At the BEEF-vdW level, Mg1 Mn1 Si1(100) surface (P4/nmm) (9.5 Å film) shows a work function of 4.5 eV.

According to r²SCAN, a neutral Y vacancy (site 1 of 2) in Y4SnC2Bi (P-6m2) (32-atom cell) has a density of states within about 0.4 eV of the Fermi level of 0.411 states/eV per atom.